Computed values

lone ruthenium atom on copper (111) carrying 25% of a monolayer of nitrogen / r²SCAN+rVV10 (remark: the adatom is metastable, as it's lower once it enters or rearranges the surface; the added element's arrangement is assumed) / distance to the closest N atom at the energetically most favorable site 1.80 angstrom / adsorption height at the most stable site, measured from the clean surface's topmost atom 1.09 angstrom / QTAIM (Bader) charge at the minimum-energy site 1.25 e / abs(m<sub>s</sub>) of the adatom from Hirshfeld partitioning, lowest-energy adsorption site 0.57 Bohr magnetons
individual Cr atom on an uncovered TiN(100) substrate / r²SCAN+rVV10 (remark: the program warned about an electronic state) / distance to the closest N atom at the transition state for the easiest surface hop 2.54 angstrom / z<sub>TS</sub> − z<sub>top</sub>(clean) for the lowest-barrier hop 2.11 angstrom / net Bader charge at the saddle point of the lowest-energy hopping path 0.18 e / unsigned Hirshfeld spin moment of the adatom in the transition state for the easiest hop 5.10 Bohr magnetons